mBEEF run on SrCu5 (F-43m) finished: heat of formation = 0.07 eV/atom
BLYP run on orthorhombic ordered In₀.₈Al₀.₂P₀.₈Sb₀.₂ (Imm2), +1.5% uniaxial strain along [010] finished: computed band gap E_g = 0.00 eV
r²SCAN run on La2PtSe (R-3m) finished: heat of formation = -1.73 eV/atom
PET-OMat-S (machine-learned potential) run on hexagonal Ag₂LaZn₃ (P6/mmm) finished: bulk elastic modulus = 73 GPa
PET-OMat-S (machine-learned potential) run on rhombohedral V₄W (R-3m) finished: cell volume per atom = 14.0 A^3/atom
HSE run on monoclinic CuBSSe (Cc) (remark: without LO-TO splitting) finished: ω_max(Γ) = 664 1/cm
GGA-PBEsol run on tetragonal ordered In₀.₂Al₀.₈Sb (I-4m2), -0.8% biaxial strain in the (001) plane (remark: without LO-TO splitting) finished: ω_max(Γ) = 332 1/cm
r²SCAN+D3(BJ) run on tetragonal V₂Se (P4/nmm) finished: crystal density = 6.472 g/cc, ⟨d_NN⟩ = 2.533 angstrom, a = 3.128 angstrom, unit cell dimension c = 9.485 angstrom, average first-shell bond length around the V site = 2.771 angstrom
r²SCAN run on monoclinic Y₂C₃N₆ (C2/m) finished: lowest optical phonon frequency at Γ (imaginary shown as negative) = 110.5 1/cm, average high-frequency dielectric constant = 4.208, directionally averaged long-wavelength refractive index = 2.051
GGA-PBEsol run on monoclinic Al₆P₃SbAs₂ (Cm) finished: polycrystalline P-wave velocity = 6.234 km/s, polycrystalline transverse sound velocity = 3.447 km/s, elastic Debye temperature θ_D = 404.9 K
r²SCAN run on tetragonal ScMnAu₄ (P4/mmm) finished: a = 3.485 angstrom, unit cell dimension c = 8.700 angstrom, crystal density = 13.95 g/cc, ⟨d_NN⟩ = 2.825 angstrom, mean bond length at the Mn site for 10-fold coordination = 2.839 angstrom
r²SCAN run on beta1-Cu₃Al, +2% biaxial strain in the (111) plane finished: a = 5.846 angstrom, crystal density = 7.239 g/cc, ⟨d_NN⟩ = 2.485 angstrom, shortest bond length from Cu to its first coordination sphere = 2.485 angstrom, first-shell Cu bond distance (max.) = 2.547 angstrom, strain perpendicular to the (111) plane = -0.730 %; vs expt.: unstrained Cu3Al (β1, BiF3 type, Fm-3m): a = 5.84 Å (listed for 300-600 C)
LAK run on tetragonal Zr₂N (I4₁/amd) finished: DOS near E_F (about ±0.2 eV) = 0.405 states/eV per atom, total-energy difference E − E_P42/mnm = 7.76 meV per atom
LAK run on tetragonal MgSc₂Ga (P4/mmm) finished: heat of formation = -0.35 eV/atom
GGA-PBEsol run on La2CuZnN (P4/mmm) finished: cell volume per atom = 20.0 A^3/atom
HISS run on HgZnS2 (I-42d), at 4.5 GPa finished: computed band gap E_g = 2.27 eV